{"formula": "Ir3Zn", "sg": "P-6m2", "case": "(11-20)-oriented surface, film 8.2 angstroms in thickness", "xc": "MACE-MPA-0 (machine-learned potential)", "specific surface energy [J m-2]": 2.3}
{"formula": "GeSi8C", "sg": "R3m", "case": "(11-20)-oriented surface, film 7.4 angstroms in thickness", "xc": "mBEEF", "remark": "doubtful: it includes the strain energy of another functional's geometry", "specific surface energy [J m-2]": 1.2}
{"formula": "Mg2Cd2STe3", "sg": "Cm", "case": "(010)-oriented surface, film 11.1 angstroms in thickness", "xc": "r²SCAN", "specific surface energy [J m-2]": 0.3}
{"formula": "LiLa2O3H", "sg": "Immm", "case": "(010)-oriented surface, film 7.5 angstroms in thickness", "xc": "BLYP", "remark": "doubtful: it includes the strain energy of another functional's geometry", "specific surface energy [J m-2]": 0.7}
{"formula": "SrMgAu2Ga2", "sg": "P-3m1", "case": "(10-10)-oriented surface, film 3.9 angstroms in thickness", "xc": "GGA-PBEsol", "specific surface energy [J m-2]": 1.1}
{"formula": "Ta6WC7", "sg": "C2/m", "case": "(100)-oriented surface, film 9.8 angstroms in thickness", "xc": "r2SCAN+SOC", "remark": "doubtful: it includes the strain energy of another functional's geometry", "specific surface energy [J m-2]": 2.2}
{"formula": "UBiTe", "sg": "P4/nmm", "case": "(101)-oriented surface, film 7.8 angstroms in thickness", "xc": "r²SCAN", "remark": "doubtful: it includes the strain energy of another functional's geometry", "specific surface energy [J m-2]": 0.5}
{"formula": "Ba5Ca", "sg": "Amm2", "case": "(010)-oriented surface, film 8.5 angstroms in thickness", "xc": "LDA", "remark": "doubtful: it includes the strain energy of another functional's geometry", "specific surface energy [J m-2]": 0.7}
{"formula": "ZrGe", "sg": "Cmcm", "case": "(010) surface, 15.1 Å film", "xc": "GAM", "remark": "doubtful: it includes the strain energy of another functional's geometry", "specific surface energy [J m-2]": 1.8}
{"formula": "Y2RhZn6", "sg": "P-3m1", "case": "(11-20)-oriented surface, film 8.4 angstroms in thickness", "xc": "HSE06", "remark": "doubtful: it includes the strain energy of another functional's geometry", "specific surface energy [J m-2]": 1.2}
{"formula": "La2FeSnO6", "sg": "R-3", "case": "(11-20) surface, 8.7 Å film", "xc": "r2SCAN+rVV10", "remark": "not the ground state; doubtful: it includes the strain energy of another functional's geometry", "specific surface energy [J m-2]": 1.1}
{"formula": "Mg2HgZnTe4", "sg": "P3m1", "case": "(11-20) surface, 9.0 Å film", "xc": "AM05", "remark": "doubtful: it includes the strain energy of another functional's geometry", "specific surface energy [J m-2]": 0.2}
{"formula": "Ti2Nb2CN3", "sg": "P4/mmm", "case": "(110)-oriented surface, film 8.6 angstroms in thickness", "xc": "SOGGA", "remark": "doubtful: it includes the strain energy of another functional's geometry", "specific surface energy [J m-2]": 1.7}
{"formula": "tin monosulfide", "sg": "P212121", "case": "(001)-oriented surface, film 19.4 angstroms in thickness", "xc": "r²SCAN", "remark": "doubtful: it includes the strain energy of another functional's geometry", "specific surface energy [J m-2]": 0.2}
{"formula": "CsSnF2Br", "sg": "Cm", "case": "(010)-oriented surface, film 3.6 angstroms in thickness", "xc": "HSE12s", "remark": "doubtful: it includes the strain energy of another functional's geometry", "specific surface energy [J m-2]": 0.1}
{"formula": "SnSi4C2Ge3", "sg": "Imm2", "case": "(100)-oriented surface, film 5.2 angstroms in thickness", "xc": "PET-MAD-S 1.6 (machine-learned potential)", "specific surface energy [J m-2]": 1.1}
{"formula": "lithium orthoniobate", "sg": "I4/mmm", "case": "(100)-oriented surface, film 4.1 angstroms in thickness", "xc": "HSE06", "specific surface energy [J m-2]": 0.4}
{"formula": "TaPt8", "sg": "I4/mmm", "case": "(110)-oriented surface, film 17.7 angstroms in thickness", "xc": "r2SCAN+SOC", "remark": "doubtful: it includes the strain energy of another functional's geometry", "specific surface energy [J m-2]": 1.9}
{"formula": "MgZn4S4Se", "sg": "Imm2", "case": "(100)-oriented surface, film 7.7 angstroms in thickness", "xc": "GGA-PBEsol", "specific surface energy [J m-2]": 0.5}
{"formula": "ordered Mg0.5Cd0.5S", "sg": "Pna21", "case": "(010)-oriented surface, film 4.1 angstroms in thickness", "xc": "PET-OMAD-S (machine-learned potential)", "specific surface energy [J m-2]": 0.4}
{"formula": "BaSrCrO4", "sg": "P21/m", "case": "(010)-oriented surface, film 8.7 angstroms in thickness", "xc": "HSE06", "specific surface energy [J m-2]": 0.5}
{"formula": "AgInSn2", "sg": "P4/mmm", "case": "(110)-oriented surface, film 11.7 angstroms in thickness", "xc": "MS-B86bl", "remark": "doubtful: it includes the strain energy of another functional's geometry", "specific surface energy [J m-2]": 0.4}
{"formula": "Mg5HfAu6", "sg": "C2/m", "case": "(100)-oriented surface, film 7.0 angstroms in thickness", "xc": "HISS", "remark": "doubtful: it includes the strain energy of another functional's geometry", "specific surface energy [J m-2]": 0.9}
{"formula": "Hf4Se", "sg": "I-42d", "case": "(100)-oriented surface, film 12.4 angstroms in thickness", "xc": "HSE06", "remark": "doubtful: it includes the strain energy of another functional's geometry", "specific surface energy [J m-2]": 1.6}